Formula & System & Method & Remark & ε(+3/+2) − E$_{VBM}$(β-Ga$_2$O$_3$) [eV] & ε(+2/+1) − E$_{VBM}$(β-Ga$_2$O$_3$) [eV] & ε(+1/0) − E$_{VBM}$(β-Ga$_2$O$_3$) [eV] \\
\hline
W on Ga's site near the interface of amorphous Al2O3 on β-Ga2O3(-201) & 2.3 Å into the β-Ga2O3 from interface 1 & HISS & one site in one model & 2.92 & 3.80 & 4.65 \\